| formula | symmetry | functional | result | expt. |
|---|---|---|---|---|
| monoclinic Pd₈AuTe₂ | C2/m, monoclinic | r2SCAN | principal EFG component Vzz at the Te site 6.98 ×10²¹ V/m²; ηQ(Te) 1 | - |
| AgAu8Zn6 | R-3 | r2SCAN | bandgap calculated with spin–orbit coupling (SOC) 0.00 eV | - |
| monoclinic SrVSi₂O₆ | C2/c, monoclinic | r2SCAN+U | volume per atom 11.8 A^3/atom | - |
| monoclinic Tl₅Ce₂F₁₂ | C2/m, monoclinic | r2SCAN+U | magnetic moment 0.05 μ_B/atom | - |
| Li5Ni3Sn2O10 | P-1 | r2SCAN+U | paramagnetic Curie temperature θp 170 K | - |
| orthorhombic VO₂ | Pca2₁, orthorhombic | HSE06 | calculated direct gap Eg^dir 2.14 eV | - |
| Cd2Zn2SF6 | Fd-3m | HSE06 | calculated bandgap energy 4.96 eV | - |
| monoclinic CaBiF₅ | P2₁/c, monoclinic | r2SCAN | Bi–F nearest-neighbor distance 2.16 Å; Ca–F nearest-neighbor distance 2.27 Å | - |
| orthorhombic CdBeO₂ | Pna2₁, orthorhombic | r2SCAN | pressure coefficient of the band gap dE_g/dP 14.5 meV/GPa; calculated band gap volume deformation potential -2.22 eV; calculated rate of change of the minimum vertical gap with the natural logarithm of volume -2.26 eV; K 153 GPa | - |
| rhombohedral BaGdO₃ | R3̄c, rhombohedral | r2SCAN | slope of ln(magnetic moment) vs. ln(volume) 0.24; K 103 GPa | - |
| monoclinic Rb₂Te₅ | C2/m, monoclinic | r2SCAN+rVV10 | principal EFG component Vzz at the Rb site -2.07 ×10²¹ V/m²; ηQ(Rb) 0.33; magnitude of CQ(Rb) 6.67 MHz; highest-frequency Rb NQR line 3.39 MHz | - |
| tetragonal ScNi₂Pt | P4/mmm, tetragonal | r2SCAN | enthalpy of formation -0.68 eV per atom | - |
| tetragonal Nb₄Pt₅Sn₅ | I4̄, tetragonal | r2SCAN | Nb–Pt nearest-neighbor distance 2.60 Å; Pt–Sn nearest-neighbor distance 2.67 Å | - |
| rhombohedral AgNi₂AsO₆ | R3, rhombohedral | r2SCAN+U | As–O nearest-neighbor distance 1.81 Å; Ni–O nearest-neighbor distance 1.98 Å; Ag–O nearest-neighbor distance 2.13 Å | - |
| rhombohedral KCN | R3m, rhombohedral | r2SCAN | pressure coefficient of the band gap dE_g/dP -111 meV/GPa; calculated band gap volume deformation potential 2.15 eV; calculated rate of change of the minimum vertical gap with the natural logarithm of volume -0.12 eV; K 19.4 GPa | KCN (cubic, Fm-3m): bulk modulus = 14.3 GPa (single crystal, 298 K, derived from single-crystal elastic constants) |
| triclinic C₃₀H₂₆I₂N₆Pd | P1̄, triclinic | r2SCAN+rVV10 | number of 2p electrons per nitrogen atom in filled states 2.7; N 2p-band center vs. VBM (occupied states) -5.95 eV; number of 1s electrons per hydrogen atom in filled states 0.7; H 1s-band center vs. VBM (occupied states) -6.11 eV; number of 4d electrons per palladium atom in filled states 9.0; Pd 4d-band center vs. VBM (occupied states) -1.64 eV | - |
| tetragonal ordered Zr₀.₅Ti₂.₅Co₂ | P4/mmm, tetragonal | r2SCAN | interband ε2 at 3 eV 25; interband ε2 at 5 eV 8.8 | - |
| orthorhombic Pd₅Au₆Zn | Cmmm, orthorhombic | r2SCAN | interband ε2 at 0.5 eV 63; interband ε2 at 0.75 eV 23; interband ε2 at 1 eV 23; interband ε2 at 1.25 eV 22; interband ε2 at 1.5 eV 20; interband ε2 at 2 eV 14 | - |
| orthorhombic ScRuAl | Imma, orthorhombic | r2SCAN | mean atoms-in-molecules (AIM) charge on Sc 1.49 e; mean atoms-in-molecules (AIM) charge on Ru -2.69 e; mean atoms-in-molecules (AIM) charge on Al 1.20 e | - |
| Nb3Mn8Ga | P3m1 | r2SCAN | Fermi-level density of states 0.76 per eV per atom | - |
| trigonal Cs₂LiPuBr₆ | P3̄m1, trigonal | r2SCAN+rVV10 shifted to the HSE06 gap | photon energy hν at the 1 per micron onset of direct absorption 3.75 eV; calculated onset–gap separation (E_onset − E_gap) 0.22 eV; photon energy hν at the 10 per micron onset of direct absorption 5.70 eV; direct contribution to the absorption coefficient at 589 nm 0.00 per μm; maximum theoretical PV efficiency for a 0.5-micrometer-thick absorber (direct absorption only) 0.2 % | - |
| tetragonal V₂Pd | P4/nmm, tetragonal | r2SCAN | stiffness matrix element C11 234 GPa; stiffness matrix element C12 133 GPa; stiffness matrix element C13 139 GPa; stiffness matrix element C33 216 GPa; stiffness matrix element C44 56.3 GPa; stiffness matrix element C66 71.7 GPa | - |
| orthorhombic CsPbPdF₆ | Imma, orthorhombic | r2SCAN | Pd spin moment magnitude (with SOC) 0.54 μB | - |
| hexagonal Y₂Cu₂GeSi | P6̄m2, hexagonal | r2SCAN | Cu–Ge nearest-neighbor distance 2.39 Å; Cu–Si nearest-neighbor distance 2.39 Å; Y–Cu nearest-neighbor distance 3.05 Å | - |